Computed values

3C-SiC (space group F-43m) doped with 1.8×10²¹ cm⁻³ Al occupying 3.7% of the Si sites, periodic array of neutral dopants, at the undoped r2SCAN lattice, no spin-orbit coupling / LAK on r2SCAN geometries (remark: not checked against measurements) / valence band maximum relative to the Fermi level: 0.171 eV / depth of the Fermi level below the CBM: 2.249 eV
GaAs (F-43m) with C on 3.12% of the As sites (6.9×10²⁰ cm⁻³), periodic array of neutral dopants, at the undoped r2SCAN lattice, no spin-orbit coupling / r²SCAN (remark: not checked against measurements) / Fermi level depth below the valence band maximum (undoped host, rigid-band approximation, same hole concentration): 0.225 eV / rigid-band density of states at the Fermi level of the undoped host at the same hole concentration: 4.7e+21 per eV per cm³
4H-SiC:Al (P63mc, [Al] = 3.0×10²¹ cm⁻³, 6.25% of Si sites), periodic array of neutral dopants, site beside 4 C (hexagonal), at the undoped r2SCAN lattice, site symmetry 3m, no spin-orbit coupling / HSE06 on r2SCAN geometries (remark: not checked against measurements; another form is close in energy, and other methods may prefer it; the Fermi level is uncertain) / valence band maximum relative to the Fermi level: 0.318 eV / depth of the Fermi level below the CBM: 3.236 eV
zinc-doped InAs (F-43m) with a dopant concentration of 6.6×10²⁰ atoms/cm³ (3.7% of the indium replaced), periodic array of neutral dopants, at the undoped r2SCAN+rVV10 lattice, no spin-orbit coupling / HSE06 on r2SCAN geometries (remark: not checked against measurements) / Fermi level depth below the valence band maximum (undoped host, rigid-band approximation, same hole concentration): 0.212 eV / rigid-band density of states at the Fermi level of the undoped host at the same hole concentration: 4.8e+21 per eV per cm³
Si3Ge in the P-4m2 structure with 2.08% substitution of Si by Al (7.5×10²⁰ cm⁻³), ordered alloy, periodic array of neutral dopants, site beside 2 Si and 2 Ge, at the undoped r2SCAN lattice, site symmetry mm2, no spin-orbit coupling / HSE06 on r2SCAN geometries (remark: not checked against measurements; another form is close in energy, and other methods may prefer it) / valence band maximum relative to the Fermi level: 0.275 eV / depth of the Fermi level below the CBM: 1.091 eV
GaN (space group P6_3mc) doped with 9.2×10²⁰ cm⁻³ of Zn replacing 2.08% of the Ga atoms, periodic array of neutral dopants, at the undoped r2SCAN lattice, no spin-orbit coupling / r²SCAN (remark: not checked against measurements) / valence band maximum relative to the Fermi level: 0.106 eV / depth of the Fermi level below the CBM: 2.377 eV
2H-MoSe2 (P63/mmc) with V on 12.5% of the Mo sites (2.0×10²¹ cm⁻³), bulk layered crystal, periodic array of neutral dopants, at the undoped r2SCAN+rVV10 lattice, no spin-orbit coupling / LAK on r2SCAN+rVV10 geometries (remark: not checked against measurements) / Fermi level depth below the valence band maximum (undoped host, rigid-band approximation, same hole concentration): 0.464 eV / rigid-band density of states at the Fermi level of the undoped host at the same hole concentration: 1.3e+22 per eV per cm³
GaAs (F-43m) with Si on 3.12% of the As sites (6.9×10²⁰ cm⁻³), periodic array of neutral dopants, at the undoped r2SCAN lattice, no spin-orbit coupling / LAK on r2SCAN geometries (remark: not checked against measurements) / Fermi level depth below the valence band maximum (undoped host, rigid-band approximation, same hole concentration): 0.222 eV / rigid-band density of states at the Fermi level of the undoped host at the same hole concentration: 4.9e+21 per eV per cm³
bulk GaAs (F-43m) in which Ge substitutes for 6.25% of the As (N_Ge = 1.4×10²¹ cm⁻³), periodic array of neutral dopants, at the undoped r2SCAN lattice, no spin-orbit coupling / TASK on r2SCAN geometries (remark: not checked against measurements) / depth of the Fermi level below the VBM (pristine host, same hole density, compensating jellium): 0.362 eV
Be-substituted GaN (P63mc, Ga-site dopant fraction 6.25%, dopant concentration 2.7×10²¹ cm⁻³), periodic array of neutral dopants, at the undoped r2SCAN lattice, no spin-orbit coupling / r²SCAN (remark: not checked against measurements) / Fermi level depth below the valence band maximum (undoped host, rigid-band approximation, same hole concentration): 0.269 eV / rigid-band density of states at the Fermi level of the undoped host at the same hole concentration: 1.6e+22 per eV per cm³
4H-SiC (P63mc) with B on 1.56% of the Si sites (7.6×10²⁰ cm⁻³), periodic array of neutral dopants, site beside 4 C (hexagonal), at the undoped r2SCAN lattice, site symmetry 3m, no spin-orbit coupling / TASK on r2SCAN geometries (remark: not checked against measurements; another form is close in energy, and other methods may prefer it) / depth of the Fermi level below the VBM (pristine host, same hole density, compensating jellium): 0.138 eV
Si3Ge (P-4m2) with Al on 0.694% of the Si sites (2.5×10²⁰ cm⁻³), ordered alloy, periodic array of neutral dopants, site beside 2 Si and 2 Ge, at the undoped r2SCAN lattice, site symmetry mm2, no spin-orbit coupling / TASK on r2SCAN geometries (remark: not checked against measurements; another form is close in energy, and other methods may prefer it) / Fermi level depth below the valence band maximum (undoped host, rigid-band approximation, same hole concentration): 0.164 eV / rigid-band density of states at the Fermi level of the undoped host at the same hole concentration: 2.6e+21 per eV per cm³
bulk InP (F-43m) in which Cd substitutes for 6.25% of the In (N_Cd = 1.2×10²¹ cm⁻³), periodic array of neutral dopants, at the undoped r2SCAN+rVV10 lattice, no spin-orbit coupling / r²SCAN (remark: not checked against measurements) / valence band maximum relative to the Fermi level: 0.249 eV / depth of the Fermi level below the CBM: 1.313 eV
Ge:Al (Fd-3m, [Al] = 8.1×10²⁰ cm⁻³, 1.85% of Ge sites), periodic array of neutral dopants, at the undoped r2SCAN lattice, no spin-orbit coupling, conduction band edge taken at L / HSE06 on r2SCAN geometries (remark: not checked against measurements) / Fermi level depth below the valence band maximum (undoped host, rigid-band approximation, same hole concentration): 0.358 eV / rigid-band density of states at the Fermi level of the undoped host at the same hole concentration: 3.7e+21 per eV per cm³
Ge (Fd-3m) with B on 3.12% of the Ge sites (1.4×10²¹ cm⁻³), periodic array of neutral dopants, at the undoped r2SCAN lattice, no spin-orbit coupling, conduction band edge taken at L / r²SCAN (remark: not checked against measurements) / Fermi level depth below the valence band maximum (undoped host, rigid-band approximation, same hole concentration): 0.495 eV / rigid-band density of states at the Fermi level of the undoped host at the same hole concentration: 4.8e+21 per eV per cm³
germanium-doped InAs (F-43m) with a dopant concentration of 5.6×10²⁰ atoms/cm³ (3.12% of the arsenic replaced), periodic array of neutral dopants, at the undoped r2SCAN+rVV10 lattice, no spin-orbit coupling / r²SCAN (remark: not checked against measurements) / Fermi level depth below the valence band maximum (undoped host, rigid-band approximation, same hole concentration): 0.182 eV / rigid-band density of states at the Fermi level of the undoped host at the same hole concentration: 4.7e+21 per eV per cm³